Computed values

Q: What does rev-vdW-DF2 give for SiCl4 adsorbate on the Ni/Si-terminated NiSi(111) surface carrying 1.9 C2H5C5H4 per nm² (slab area 1.54 × 10⁻¹⁴ cm² per cell)?
A: The Cl-Si bond length of the adsorbed species is 2.04 Å.